r²SCAN predicts that Ce3Cu4Ge4 [Immm, no. 71] (remark: the magnetic order is undecided) has a maximum magnetic moment on an individual atom of 0.83 Bohr magnetons, a μ_0M_s of 0.00 T and a modulus of the electron spin polarization P(EF) of 0.00 %.

r2SCAN+U predicts that tetragonal strontium nickel tungstate has a crystallographic density Dx of 6.94 g/cm³ and an energy relative to the most stable decomposition products of -33 meV atom⁻¹. Experiment gives Sr2NiWO6 (tetragonal double perovskite, I4/m) a density of 6.97 g/cm³ (powder, nanostructure, 292 K, X-ray density, nanocrystalline, 49 nm crystallites, XRD Rietveld refinement).

r2SCAN+rVV10 predicts that the (110) barium calcium tungstate surface [I4/m, no. 87] has a surface energy per unit area of 1.24 J m-2.

r²SCAN predicts that Ti3Fe [Immm] has a maximum magnetic moment on an individual atom of 1.20 Bohr magnetons, a μ_0M_s of 0.09 T and a modulus of the electron spin polarization P(EF) of 15 %.

r²SCAN predicts that the (101) SrAuIn3 surface [I4mm, no. 107] has a surface energy per unit area of 0.71 J m-2.

DD-r2SCANH with spin-orbit coupling gives MgZnSiTe4 [I-4, no. 82] an Eg^dir − Eg (DD-r2SCANH) of 0.32 eV.

r2SCANh predicts that barium yttrium oxide [Pnma, no. 62] has a mean atomic volume of 15.5 Å³/atom.

r²SCAN gives Ti3Mo [Cmcm, no. 63] a calculated energy band gap of 0.00 eV.

the Boltzmann equation for a metal (r2SCAN, scaled by Ziman's formula, with PBEsol's spin-orbit correction) gives A15 Zr3Au a Ziman resistivity ρe-ph at T = 77 K (r²SCAN plus SOC correction, if any) of 8.85 uOhm cm.

r²SCAN gives the (10-2) surface of Mg2B2O5 [P-1] an ionization potential of 6.14 eV.

r²SCAN predicts that Mn6Ga2C [P4/mmm, no. 123] has an enthalpy of formation of -0.16 eV atom⁻¹.

r²SCAN predicts that HoFe2Ge2 [I4/mmm, no. 139] has a G-modulus of 58 GPa and an elastic modulus of 149 GPa.

Boltzmann equation in the hybrid HSE06 gives CaAlO(BO3) [Ccc2, no. 37] a relative weight of the Wigner coherence term in κ_lat at 300 K (BTE with the HSE06 hybrid functional) of 12.77 %, a ratio of maximum to minimum directional lattice thermal conductivity at 300 K from the Boltzmann transport equation with HSE06 of 1.54, a smallest principal value of the lattice thermal conductivity tensor at 300 K (HSE06) of 2.97 W m-1 K-1, a mean ratio of phonon linewidth to phonon frequency at 300 K from the Boltzmann equation with HSE06 force constants of 2.11 % and a HSE06-BTE ⟨κl⟩ at 300 K of 3.75 W m-1 K-1.

HSE predicts that zinc fluorosilicate [R-3, no. 148] has a calculated minimum direct band gap of 8.77 eV.

r²SCAN gives Ni7PdSn8 [P-1] a mean atomic volume of 17.4 Å³/atom.

r2SCAN+rVV10 predicts that the (100) CaPb3Se4 surface [Pm-3m, no. 221] has a surface energy per unit area of 0.41 J m-2.

Boltzmann equation in r2SCAN predicts that Ca4Al2Si2O11 [C2, no. 5] has a proportion of κL due to wave-like phonon tunnelling at 300 K (Boltzmann equation, r2SCAN) of 25.80 %, an anisotropy factor κ_lat(max)/κ_lat(min) at T = 300 K from the BTE with the r2SCAN meta-GGA of 1.19, a smallest principal value of the lattice thermal conductivity tensor at 300 K from the Boltzmann transport equation with r²SCAN of 3.21 W m-1 K-1, a mean relative phonon linewidth at 300 K (BTE, r2SCAN) of 2.89 % and an average lattice thermal conductivity at 300 K (r2SCAN) of 3.5 W m-1 K-1.

PBEsol, for the best-conducting or the mean polarisation predicts that Ba4Nb25O40 [P2/m, no. 10] (wavelength: 633, thickness: 10) (remark: above a zero of ε1 at 0.63 eV that is too damped to count) has an Epl of the lowest plasmon mode (best-conducting or average polarization) of 12.51 eV.

r²SCAN gives LaY3Sc4O12 [Pm, no. 6] a G-modulus of 87 GPa and an elastic modulus of 225 GPa.

r2SCAN+rVV10 predicts that the (151) surface of LaCu2Sb2 [Cmcm] has a surface energy per unit area of 1.02 J m-2.

r²SCAN predicts that ScZr2Sb [Cmcm, no. 63] has a G-modulus of 42 GPa and an elastic modulus of 109 GPa.

r²SCAN predicts that lead-tin yellow type I [P4_2/mbc, no. 135] (remark: without LO-TO splitting) has a highest Γ-point phonon frequency of 615 cm-1.

r²SCAN gives AuSb [Fm-3m, no. 225] a G-modulus of 24 GPa and an elastic modulus of 65 GPa.

r²SCAN predicts that Ta2Os6B [Fm-3m] has a crystallographic density Dx of 19.90 g/cm³, an energy relative to the most stable decomposition products of 27 meV atom⁻¹, a cohesive energy per atom of 8.15 eV atom⁻¹ and a total density of states (TDOS) at EF of 0.38 per eV per atom.